We ran PBEsol ΔSCF on r2SCAN+rVV10 geometries on a C atom (bonded to O and 2 C; one of 3 alike) of intact adsorbed Ir(acac)3 on bare Ir(111) (coverage 0.63 per nm²) (remark: its lab check passed, but had no case like this; a charge-transfer final state, so the main line may lie higher) and found that its C 1s binding energy (referenced to the Fermi level, calibrated to one measured line) is 286.10 eV.
When Si on Hf's site near the interface of monoclinic HfO2(001) on amorphous SiO2 (in monoclinic HfO2, 1.3 Å from interface 1, at a 7-O coordinated site) is calculated with DFT-r2SCAN (remark: one site in one model; shallow levels aren't counted), the most stable charge state for EF at the valence band maximum of monoclinic HfO2 is 2 e and the stable charge with the Fermi level at the CBM of monoclinic HfO2 is -2 e.
When gaseous TaF4Cl (name: chlorotetrafluorotantalum) is calculated with binary-encounter-Bethe (BEB) theory on G0W0 levels//ωB97X-D3(BJ) (remark: not checked against measurements), the total electron-impact ionization cross section Q_ion(15 eV) is 0.251 Å², the total electron-impact ionization cross section Q_ion(20 eV) is 2.12 Å², the total electron-impact ionization cross section Q_ion(30 eV) is 5.68 Å², the total electron-impact ionization cross section Q_ion(50 eV) is 9.27 Å², the total electron-impact ionization cross section Q_ion(70 eV) is 10.7 Å² and the total electron-impact ionization cross section Q_ion(100 eV) is 11.2 Å².
We ran DD-r2SCAN on a gallium vacancy defect (Vac(Ga)) in zinc-blende gallium antimonide (spin-polarized, total moment 2 μB at charge state -1 and 1 μB at charge state -2) (remark: the spin is unsure; depends on the cell's size; such barriers missed their lab check, and real ones can be far lower) and found that its electron capture barrier from Marcus theory (initial charge state -1) is 0.49 eV and its non-radiative hole-capture barrier by Marcus theory, starting from charge state -2 is 0.29 eV.
When Ti-alloyed polar Pca2₁ Hf0.5Zr0.5O2 with Ti on 12.5% of cation sites (ε = -2% (biaxial), (001) film, Hf14Zr14Ti4O64 SQS supercell, uniform P reversal, spacer and polar layers trading places) is calculated with r2SCAN+rVV10, the average volume per cation in the transition-state structure is 32.03 Å3 and the computed band-gap energy (at the transition state) is 3.41 eV.
When an O atom (bonded to 2 Ga and 1 Zn; 2.66 Å from the defect) at an O vacancy holding two H (charge +2; as one H on metal and a hydroxyl; the missing O was bonded to 2 In, 1 Ga and 1 Zn; nearest metals Zn at 2.0 Å, In at 2.2 Å, In at 2.3 Å, Ga at 2.5 Å and In at 3.4 Å) in amorphous In-Ga-Zn-O (In:Ga:Zn = 1:2:1) is calculated with HSE06 on r2SCAN geometries (remark: such values missed their lab check; a learned potential made the glass), the NQCC C_Q for ¹⁷O is 4.81 MHz.
We ran r2SCAN with a full core hole on an O atom (neighbours Ga at 1.82 Å (which has 4 O), Ga at 1.98 Å (5 O), In at 2.22 Å (5 O)) in amorphous In-Ga-Zn-O (In:Ga:Zn = 1:4:1) (defect-free quenched configuration #7, spectral broadening 1 eV, measured ZnO peak used as the energy calibration standard) (remark: not checked against measurements; a learned potential made the glass) and found that its cross section at the 1st of 3 maxima in the O K-edge NEXAFS spectrum is 1.00 Mb, its O K-edge XANES peak height (absolute cross section, 2nd of 3 peaks) is 0.74 Mb and its maximum cross-section of the 3rd of 3 peaks in the O K-edge absorption spectrum is 0.49 Mb.
When H interstitial near the amorphous La2O3/amorphous HfO2 interface (on the a-HfO2 side, 5.2 Å from interface 1, bonds: 1 O at charge +1, 3 Hf at charge -1) is calculated with HISS (remark: one site in one model; a metastable level in HSE06; the H stays a proton, with its electrons on the stack's own atoms; the same calculation in HSE06 missed its lab check), the thermodynamic transition level ε(0/-1) relative to the valence band maximum of amorphous La2O3 is 1.55 eV.